Task: estimate the rev-vdW-DF2 result for GeS7Sb4 (#164).
Answer: electron effective mass 0.20 m_e

Q: What does hybrid DFT (HSE06) give for Cd6S5Te (#146) (+1% uniaxial strain along [1-100], other dimensions held)?
A: The electron effective mass is 0.16 m_e.

Q: What does DFT (r2SCAN) give for TlF (Fm-3m)?
A: The electron effective mass is 0.29 m_e.

Q: What does TASK give for AlCsTe2 (#40)?
A: The electron effective mass is 0.86 m_e.

Q: What does DFT (PBEsol) give for GaN3Y2 (#38) (remark: doubtful: the gap is so narrow that the bands may be inverted)?
A: The electron effective mass is 0.16 m_e.

Q: What does rVV10 give for C6H11NSe5 (#1) (remark: doubtful)?
A: The electron effective mass is 1.78 m_e.

Task: estimate the DFT-LDA result for AsC2Cl4N3 (#63).
Answer: electron effective mass 1.29 m_e

Q: What does r2SCAN+D4 give for BiInSe3 (R3m) (remark: doubtful)?
A: The electron effective mass is 0.19 m_e.

Q: What does HSE06+D3 give for C12H18Cd2Cl4N6S2 (#2)?
A: The electron effective mass is 2.65 m_e.

Q: What does HSE06+D3 give for CH3N3O2S (#2) (+3% uniaxial strain along [001])?
A: The electron effective mass is 6.13 m_e.

Q: What does DFT (r2SCAN) give for Cd3Hg2S8Zn3 (#156) (-1.5% uniaxial strain along [0001])?
A: The electron effective mass is 0.14 m_e.

Q: What does MGGAC give for HfMg2N4Zr (#10) (-2% biaxial strain in the (001) plane)?
A: The electron effective mass is 0.37 m_e.